DFT results

| crystal | space group | system | functional | result |
|---|---|---|---|---|
| Au2Sb | No. 194 | Si replacing Sb, 1/8 substitution | r2SCAN | electronic DOS in a window of about ±0.4 eV centered on the Fermi energy 0.362 states/eV per atom |
| RhPdCuIn | F-43m | - | HSE06 | electronic DOS in a window of about ±0.4 eV centered on the Fermi energy 0.185 states/eV per atom; Voigt–Reuss–Hill shear modulus 61.91 GPa; Young's modulus (Voigt–Reuss–Hill average) 164.7 GPa; elastic constant C11 208.7 GPa; elastic constant C12 138.2 GPa; elastic constant C44 90.21 GPa |
| BaSr2Zn | P4mm | neutral Ba-on-Sr antisite (12-fold site), 32-atom cell | r2SCAN+SOC | electronic DOS in a window of about ±0.4 eV centered on the Fermi energy 1.013 states/eV per atom |
| Y2Ir3GaSi4 | P-4m2 | Cd substituting for Ga, 1 in 4 | rev-vdW-DF2 | electronic DOS in a window of about ±0.4 eV centered on the Fermi energy 0.474 states/eV per atom |
| HfTa4Nb2C7 | No. 12 | neutral missing C atom (next to 2 Nb and 4 Ta), 28-atom supercell | HSE12s | electronic DOS in a window of about ±0.4 eV centered on the Fermi energy 0.281 states/eV per atom |
| Ta12V | No. 166 | - | r2SCAN+D3(BJ)-ATM | electronic DOS in a window of about ±0.4 eV centered on the Fermi energy 0.829 states/eV per atom |
| LaPt4Ga6 | P-6m2 | Au substituting for Pt (8-fold site), 1 in 12 | HSE06 | electronic DOS in a window of about ±0.4 eV centered on the Fermi energy 0.297 states/eV per atom |
| Si8C7Ge | No. 25 | B replacing C (site 2 of 5), 1/14 substitution | HSE06 | electronic DOS in a window of about ±0.4 eV centered on the Fermi energy 0.019 states/eV per atom |